Experimentally, VMn2Al (Fm-3m) has an ordered moment of 1.5 μB (L21, for Mn, 298 K, neutron powder diffraction).
Task: estimate the r2SCAN result for VMn2Al (space group Fm-3m) (remark: doubtful).
Answer: electronic density of states near the Fermi level (within about 0.2 eV) 0.404 states/eV per atom, avg. Fermi velocity vF 4.438 10⁵ m/s, spin polarization ratio near the Fermi energy 16.59 % and largest atomic spin magnetic moment 3.346 μB

Q: What does HSE06 give for rhombohedral PbSn (space group R-3m)?
A: The electronic density of states near the Fermi level (within about 0.2 eV) is 0.123 states/eV per atom.